Simulation summary

crystal  space group  system  theory  remark  result
zinc-blende BP  F-43m  -  r2SCAN  -  Fröhlich-model mass m* of valence-band holes 0.41 m0; Fröhlich-model mass m* of conduction electrons 0.36 m0
cubic Tl2TeCl6  Fm-3m  holes  HSE06 with spin–orbit coupling  -  S at carrier concentration 1e+18 cm⁻³ and T = 900 K 791 μV K⁻¹; S at carrier concentration 1e+19 cm⁻³ and T = 900 K 592 μV K⁻¹; S at carrier concentration 1e+20 cm⁻³ and T = 900 K 393 μV K⁻¹; S at carrier concentration 1e+21 cm⁻³ and T = 900 K 189 μV K⁻¹
monoclinic Ca2Zr3O8  C2/m  -  r2SCAN  -  distance to the convex hull 59 meV/atom; cohesive energy (E_coh) 6.95 eV/atom; crystallographic density Dx 4.30 g/cm^3
tetragonal Rb5CuO2Te  P4/mmm  -  r2SCAN+rVV10  -  highest lattice vibrational frequency 673 cm-1; highest longitudinal-optic mode frequency at the Brillouin zone centre 667 cm-1; DOS-weighted average phonon frequency ωav 141 cm-1; Debye temp. (from avg. phonon frequency) 270 K; width of the largest phonon bandgap 314 cm-1; ZPE 26.2 meV/atom
MgZrN2  Pnma  -  r2SCAN  -  vibrational free energy at 50 K 72 meV/atom; vibrational free energy at 100 K 71 meV/atom; vibrational free energy at 200 K 64 meV/atom; vibrational free energy at 298 K 51 meV/atom; vibrational free energy at 600 K -25 meV/atom; vibrational free energy at 1000 K -180 meV/atom
orthorhombic MgZnSe2  Pmn21  -  r2SCAN+rVV10  -  √⟨u_a²⟩ of Se at 298 K 0.111 angstrom; r.m.s. amplitude of vibration of selenium parallel to the b axis at 298 K 0.112 angstrom; root mean square atomic displacement (Se, ∥ c, 298 K) 0.112 angstrom
hexagonal CsDyS2  P63/mmc  electrons  HSE06  -  largest ratio of power factor to scattering time at 300 K 11 ×10¹⁰ W/(m K² s); largest ratio of power factor to scattering time at 600 K 30 ×10¹⁰ W/(m K² s); largest ratio of power factor to scattering time at 900 K 51 ×10¹⁰ W/(m K² s)
tetragonal Bi2MgO4  P42/mbc  -  r2SCAN  -  static k value 12.7
chalcopyrite Ga2AsP  -  -  r2SCAN with spin–orbit coupling  -  intrinsic carrier concentration ni at T = 900 K 4.2e+15 cm^-3
monoclinic CaMg4S5  C2/m  -  HSE06  -  ε_inf 4.90; optical index n 2.21; birefringence 0.005; R (below Eg) 0.143; electronic polarisability 25.2 Å³ per formula unit
triclinic zinc hexafluoroarsenate  P-1  at 300 K  r2SCAN+rVV10  -  phononic part of the thermal conductivity 1.4 W m⁻¹ K⁻¹; kL (no isotope scattering) 1.4 W m⁻¹ K⁻¹; polycrystalline lattice thermal conductivity (100 nm grain size) 1.3 W m⁻¹ K⁻¹; thermal diffusivity of the lattice 0.52 mm²/s; volumetric specific heat at constant volume 2.74 MJ/(m³ K); heat-capacity-weighted anharmonic linewidth-to-frequency ratio in percent 3.4
orthorhombic silicon dioxide  Ibam  -  r2SCAN  has imaginary modes  largest imaginary phonon frequency -45 cm-1; highest lattice vibrational frequency 1274 cm-1; highest longitudinal-optic mode frequency at the Brillouin zone centre 1274 cm-1
tetragonal MgInAlS4  I-4  electrons  r2SCAN with spin–orbit coupling  -  maximum power factor per unit relaxation time (PF/τ) for Seebeck magnitudes ≥ 100 μV/K at 900 K 11 ×10¹⁰ W/(m K² s)
hexagonal Ba3AsN  P63/mmc  electrons  HSE06 with spin–orbit coupling  -  S at carrier concentration 1e+18 cm⁻³ and T = 600 K -551 μV K⁻¹; S at carrier concentration 1e+19 cm⁻³ and T = 600 K -355 μV K⁻¹; S at carrier concentration 1e+20 cm⁻³ and T = 600 K -176 μV K⁻¹; S at carrier concentration 1e+21 cm⁻³ and T = 600 K -81 μV K⁻¹
monoclinic Mg2HfZrN4  P2/m  at 300 K  r2SCAN  -  50% quantile of the κL-weighted phonon frequency distribution for a 100 nm grain size 138 cm-1; 90% quantile of the κL-weighted phonon frequency distribution for a 100 nm grain size 392 cm-1
hexagonal BaAu2  P6/mmm  electrons  HSE06 with spin–orbit coupling  -  largest ratio of power factor to scattering time at 300 K 1.8 ×10¹⁰ W/(m K² s); largest ratio of power factor to scattering time at 600 K 5.4 ×10¹⁰ W/(m K² s); largest ratio of power factor to scattering time at 900 K 10 ×10¹⁰ W/(m K² s)